Calculated properties

crystal  case  theory  remark  result
gaseous SiH  name: silylidyne radical  binary-encounter-Bethe (BEB) theory on G0W0 levels//ωB97X-D3(BJ)  not checked against measurements  Maxwellian EII rate coefficient at kT_e = 2 eV 5.1e-16 m³/s; Maxwellian EII rate coefficient at kT_e = 3 eV 2.9e-15 m³/s; Maxwellian EII rate coefficient at kT_e = 5 eV 1.3e-14 m³/s; Maxwellian EII rate coefficient at kT_e = 10 eV 5e-14 m³/s
CF adsorbed on α-cristobalite SiO2(101) with 2.4 OSiMe3 and 2.4 OH per nm²  coverage 0.61 per nm², reacted: C2H3F (with CH3 from the surface, on Si)  HSE06-D3//r2SCAN+rVV10  not checked against measurements; one of several forms of this termination; other products may be lower  reactive adsorption energy from the gas (negative if exothermic) -3.26 eV
amorphous oxide of In and Ga in the atomic ratio 1:5  O atom (bonded to 1 In and 2 Ga; 3.66 Å from the defect) at an O vacancy holding one H (charge +1; as H on metal; the missing O was bonded to 3 Ga; nearest metals Ga at 1.9 Å, Ga at 2.2 Å, Ga at 2.5 Å, Ga at 3.4 Å and Ga at 3.4 Å)  HSE06 on r2SCAN geometries  such values missed their lab check; a learned potential made the glass; includes a lasting rearrangement of the glass  ¹⁷O quadrupole coupling constant (C_Q) 5.97 MHz
thermally activated (plasma-free) ALD of Ti₅Si₃ on Ti₅Si₃(0001) exposing both Si and Ti, exposures in the order Ti(CH₃)Cl₃, SiH₄, H₂  doses: 10 Pa for 2 s then 100 Pa for 10 s then 100 Pa for 10 s, with 5 s purges  a mean-field microkinetic model on RPBE//rev-vdW-DF2 (worse than guessing on published processes)  this model missed its lab check; growth from the precursor alone may be false; the model has no sink for the precursor's carbon, so any that stays limits growth; saturation is unsure, as dense layers rebuild the surface; a dose's limit may be the assumed depth at some temperatures  lower bound of the atomic layer deposition temperature window, scanned over 50–400 °C 175 °C
the product complex of the gas-phase ligand exchange InHCl2 + AlH3 → InH2Cl + AlH2Cl  singlet  PBE0-D3(BJ)//ωB97X-D3(BJ)  not checked against measurements  ΔH(298 K) relative to separated reactants -196.8 kJ/mol
Al segregated to a substitutional site at the Σ5 (210)[001] STGB in fcc Cu  GB coverage of one Al atom per 0.14 nm², uniaxial strain along the GB normal at 0 K with no lateral strain, 30-site bicrystal supercell, shortest dimension 3.6 Å, 12 Å between GBs, zero strain at the solute-free bicrystal length, positive in tension  DFT (r2SCAN)  -  normal stress at 0% elongation -3.1 GPa; normal stress at 3% elongation 2.9 GPa; normal stress at 6% elongation 8.1 GPa; normal stress at 9% elongation 12.2 GPa; normal stress at 12% elongation 15.4 GPa; normal stress at 15% elongation 17.7 GPa
fluorine-terminated rutile GeO₂(110), terminal F 5.6 nm⁻², bridging F 5.6 nm⁻²  etch step *GeF + *O + HF(g) + HF(g) → *GeF-F + *O-H + HF(g) (HF splitting its H-F bond over GeF and O, with a second HF as the proton's relay), A_cell = 1.07 nm²  r2SCAN+rVV10  other bonds change too; sensitive to the slab's thickness  Ge-F distance at the transition state (a bond that the reaction forms) 1.90 Å; F-H distance at the transition state (a bond that the reaction forms) 1.05 Å; O-H distance at the transition state (a bond that the reaction forms) 1.19 Å; F-H bond length at the saddle point, shorter of two broken bonds 1.22 Å; F-H bond length at the saddle point, longer of two broken bonds 1.28 Å; TS imaginary frequency (lower bound) 642 1/cm
reactant complex of the gas-phase oxidative addition Ir(MeCp) + H2S → IrH(MeCp)(SH)  triplet state  ωB97M-V//ωB97X-D3(BJ)  not checked against measurements; strong spin-orbit coupling is left out  ΔH(298 K) relative to separated reactants -159.4 kJ/mol